Computed values

## Gd₂SiO₄(CO₃) [P-1]
r2SCAN shifted to the HSE06 gap results
index of refraction at 589 nm for light polarized 17° from the c-axis: 1.73
n(589 nm) at 38° from the b axis: 1.80
refractive index n at 48° from [100] (λ = 589 nm): 1.81

## chromium pentafluoride (CrF₅) [Pnma]
r2SCAN+U+rVV10 shifted to the HSE06 gap results
n (E ∥ a, λ = 589 nm): 1.72
b-axis refractive index at 589 nm: 1.89
n (E ∥ c, λ = 589 nm): 1.71

## CsCo₂SbBr₈ [R-3]
r2SCAN+U+rVV10 shifted to the HSE06 gap results
refractive index perpendicular to the c axis at 589 nm: 2.17
n (E ∥ c, λ = 589 nm): 2.20

## C₁₁H₁₁NO₅Zn [P-1]
r2SCAN+rVV10 shifted to the HSE06 gap results
index of refraction at 589 nm for light polarized 33° from the c-axis: 1.63
n(589 nm) at 38° from the b axis: 1.73
refractive index n at 31° from [100] (λ = 589 nm): 1.79

## glaserite-type K₃NaMo₂O₈ [P-3m1]
r2SCAN shifted to the HSE06 gap results
refractive index perpendicular to the c axis at 589 nm: 1.79
n (E ∥ c, λ = 589 nm): 1.83

## Ag₂PdPt₃S₈ [P2/m]
r2SCAN shifted to the HSE06 gap results
refractive index n at 5° from [100] (λ = 589 nm): 3.62
refractive index approximately perpendicular to (001) at a wavelength of 589 nm: 4.38
b-axis refractive index at 589 nm: 4.16

## Pb3MgBr8 [R-3m]
r2SCAN+rVV10 shifted to the HSE06 gap results
refractive index perpendicular to the c axis at 589 nm: 2.24
n (E ∥ c, λ = 589 nm): 2.13

## C₈H₈O₂ [P-1]
r2SCAN+rVV10 shifted to the HSE06 gap results
refractive index n at 38° from [100] (λ = 589 nm): 1.51
n(589 nm) at 47° from the b axis: 1.88
n(589 nm) at 45° from the b axis: 2.05

## YRuH₅ [Immm]
r2SCAN shifted to the HSE06 gap results
n (E ∥ a, λ = 589 nm): 2.69
b-axis refractive index at 589 nm: 2.95
n (E ∥ c, λ = 589 nm): 2.73

## Ba₄LaTiNb₃O₁₅ [P3m1]
r2SCAN shifted to the HSE06 gap results
refractive index perpendicular to the c axis at 589 nm: 2.27
n (E ∥ c, λ = 589 nm): 2.20

## CsKCaBr₄ [I4mm]
r2SCAN+rVV10 shifted to the HSE06 gap results
refractive index perpendicular to the c axis at 589 nm: 1.69
n (E ∥ c, λ = 589 nm): 1.70

## YCuSe₂ [P2/m]
r2SCAN shifted to the HSE06 gap results
index of refraction at 589 nm for light polarized 21° from the c-axis: 3.18
b-axis refractive index at 589 nm: 3.36
refractive index n at 19° from [100] (λ = 589 nm): 3.45

## Ba3Fe2O5Te [P4/mmm]
r2SCAN shifted to the HSE06 gap results
refractive index perpendicular to the c axis at 589 nm: 2.52
n (E ∥ c, λ = 589 nm): 2.65

## Pm2Br5 [P21/m]
r2SCAN+rVV10 shifted to the HSE06 gap results
n(589 nm) nearly ⊥ bc: 1.94
b-axis refractive index at 589 nm: 2.45
index of refraction at 589 nm for light polarized 5° from the c-axis: 2.20

## LaYO2(CN2) [P3m1]
r2SCAN shifted to the HSE06 gap results
refractive index perpendicular to the c axis at 589 nm: 1.88
n (E ∥ c, λ = 589 nm): 2.23

## PbAl₂I₂Br₆ [C2/m]
r2SCAN shifted to the HSE06 gap + spin-orbit coupling results
b-axis refractive index at 589 nm: 1.92
index of refraction at 589 nm for light polarized 11° from the c-axis: 2.03
refractive index n at 18° from [100] (λ = 589 nm): 2.10